Simulation summary

1. CaFe2Al3 (Cmcm), neutral Ca vacancy, 24-atom cell: DFT (PBEsol) average nearest-neighbor outward relaxation at the defect site -0.055 Å, maximum atomic displacement in the host lattice 0.378 Å